Computed values

mBJ gives Rb<sub>3</sub>RhH<sub>6</sub> [Fm-3m] (P = 3 GPa) a median photon energy hν for optical transitions of 8.980 eV. HSE06+BSE gives NaGaTe2 [P-4m2] (+0.5% biaxial strain in the (001) plane) a median photon energy hν for optical transitions of 4.022 eV. TM gives HfSn2PtS8 [P3m1] (+2.4% biaxial strain in the (0001) plane) a median photon energy hν for optical transitions of 4.235 eV. DFT (PBEsol) predicts that Cu<sub>4</sub>Hf<sub>2</sub>Se<sub>5</sub>S [Pm] has a median photon energy hν for optical transitions of 3.083 eV.